First-principles data

gas-phase dissociative electron attachment e⁻ + HfCl4(NCMe) → HfCl3(NCMe) + Cl⁻, NCMe: acetonitrile by CCSD(T)//ωB97X-D3(BJ) (remark: not checked against measurements) → thermodynamic threshold energy at 0 K 1.12 eV
gas-phase dissociative ionization e⁻ + Hf(allyl)(NMe2)3 → Hf(allyl)(NMe2)2 + NMe2⁺ (rearranged) + 2 e⁻ by ωB97M-V//ωB97X-D3(BJ) (remark: not checked against measurements) → thermodynamic threshold energy at 0 K 9.35 eV
the gas-phase dissociative electron attachment e⁻ + SnCl3(hfac) → SnCl2(hfac) + Cl⁻, hfac: hexafluoroacetylacetonato by ωB97M-V//ωB97X-D3(BJ) (remark: not checked against measurements) → thermodynamic threshold energy at 0 K -0.17 eV
gas-phase dissociative ionization e⁻ + SiF3(hmds) → SiF2(hmds)⁺ (rearranged) + F + 2 e⁻, hmds: bis(trimethylsilyl)amido by ωB97M-V//ωB97X-D3(BJ) (remark: not checked against measurements) → thermodynamic threshold energy at 0 K 12.32 eV
gas-phase dissociative electron attachment e⁻ + VH(OEt)3 → VH(OEt)2⁻ + OEt by r2SCAN-D4//ωB97X-D3(BJ) (remark: not checked against measurements; a structure keeps a stray imaginary mode) → thermodynamic threshold energy at 0 K 2.87 eV
the gas-phase ion-pair formation e⁻ + SiCl(NMe2) → SiCl⁻ + NMe2⁺ (rearranged) + e⁻ by PBE0-D3(BJ)//ωB97X-D3(BJ) (remark: not checked against measurements) → thermodynamic threshold energy at 0 K 8.48 eV
gas-phase ion-pair formation e⁻ + BMe2(SiMe3) → BMe(SiMe3)⁺ + CH3⁻ + e⁻ by PBE0-D3(BJ)//ωB97X-D3(BJ) (remark: not checked against measurements) → thermodynamic threshold energy at 0 K 10.22 eV
gas-phase EI fragmentation pathway Ru(CO)3(OH2) + e⁻ → [Ru(CO)3]⁺ + H2O + 2e⁻ by CCSD(T)//ωB97X-D3(BJ) (remark: not checked against measurements; some of this molecule's thresholds have a large triples correction) → thermodynamic threshold energy at 0 K 8.52 eV
the gas-phase dissociative electron attachment e⁻ + Se(NHMe)(NEtMe) → Se(NEtMe) + NHMe⁻ by ωB97M-V//ωB97X-D3(BJ) (remark: not checked against measurements) → thermodynamic threshold energy at 0 K 1.61 eV
gas-phase dissociative electron attachment e⁻ + AsMe2(OtBu) → AsMe2 + OtBu⁻ by B2GP-PLYP-D3(BJ)//ωB97X-D3(BJ) (remark: not checked against measurements) → thermodynamic threshold energy at 0 K 1.35 eV
gas-phase dissociative ionization e⁻ + MoO2(NH2)(iPr-amd) → MoO2(NH2) + iPr-amd⁺ (rearranged) + 2 e⁻, iPr-amd: N,N'-diisopropylacetamidinato by B2GP-PLYP-D3(BJ)//ωB97X-D3(BJ) (remark: not checked against measurements) → thermodynamic threshold energy at 0 K 9.57 eV
InCl(NC4H8) + Cl⁻ channel of DEA to gaseous InCl2(NC4H8), ligand: pyrrolidino by CCSD(T)//ωB97X-D3(BJ) (remark: not checked against measurements) → thermodynamic threshold energy at 0 K 0.15 eV
gas-phase ion-pair formation e⁻ + VCl3(OtBu) → VCl2(OtBu)⁺ + Cl⁻ + e⁻ by B2GP-PLYP-D3(BJ)//ωB97X-D3(BJ) (remark: not checked against measurements) → thermodynamic threshold energy at 0 K 7.68 eV
the gas-phase ion-pair formation e⁻ + SnEt2Cl → SnEtCl⁻ + C2H5⁺ + e⁻ by CCSD(T)//ωB97X-D3(BJ) (remark: not checked against measurements) → thermodynamic threshold energy at 0 K 8.09 eV
the gas-phase dissociative electron attachment e⁻ + SePhCl → SePh⁻ + Cl by r2SCAN-D4//ωB97X-D3(BJ) (remark: not checked against measurements) → thermodynamic threshold energy at 0 K 0.26 eV
gas-phase dissociative electron attachment e⁻ + VHEt3 → VHEt2⁻ (rearranged) + C2H5 by CCSD(T)//ωB97X-D3(BJ) (remark: not checked against measurements; a large triples correction) → thermodynamic threshold energy at 0 K 1.15 eV